{"compound": "Ge1 Mo1 Si1 V1", "space_group": "#25", "method": "GGA-PBEsol", "Debye temperature ΘD from the average sound velocity [K]": 384.6}
{"compound": "Mo5 Nb2 Ta1", "space_group": "#139", "method": "PET-OMat-S (machine-learned potential)", "remark": "without LO-TO splitting", "top zone-centre optical mode [1/cm]": 248}
{"compound": "Ni8SnGe", "space_group": "C2/m", "system": "on the lattice of Pd8SnGe", "method": "BEEF-vdW", "electronic DOS in a window of about ±0.2 eV centered on the Fermi energy [states/eV per atom]": 1.781, "spin polarisation in the vicinity of the Fermi level [%]": -52.56, "largest single-site spin moment (m_max) [μ_B]": 0.384}
{"compound": "Nb4 S3 Se5", "space_group": "#156", "method": "HSE06+D3(BJ)", "cell volume per atom [Å^3/atom]": 19.7}